trigonal Zr₅Te₆ in P3̄m1, No. 164, point defect Pb_Zr (site 4 of 4), 1 in 15
functional: r2SCAN
energy of substitution: 2.51 eV

stannite Cu2ZnGeSe4 in I-42m, Al substituting for Ge, 1 in 4
functional: LDA
remark: doubtful: it includes the strain energy of another functional's geometry
energy of substitution: -1.54 eV